DFT results

| Compound | Space group | System | Theory | Result |
|---|---|---|---|---|
| MgPt(CN)₂ | No. 38 | - | r²SCAN | formation energy -0.24 eV per atom |
| Na₂W₃Mo₃S₆ | No. 174 | - | HSE | computed band gap 0.60 eV |
| Cs₂Si₂S₅ | No. 146 | - | r²SCAN+rVV10 | formation energy -1.16 eV per atom |
| Ba₂Be(BO₃)₂ | No. 5 | spin-paired calculation | r²SCAN+rVV10 | formation energy -2.99 eV per atom |